First-principles data

compound & space group & functional & computed electronic band gap [eV] & measured \\
\hline
Na2PdH5 & P4/mmm & GGA-PBEsol & 0.0 & - \\
AgTe & Pnma & HSE06 hybrid DFT & 0.8 & band gap = 0.73 eV (orthorhombic) \\
KY(CN2)2 & R-3m & HSE06 hybrid DFT & 4.0 & - \\
PbBi2S4 & Imma & HSE06 hybrid DFT & 0.5 & - \\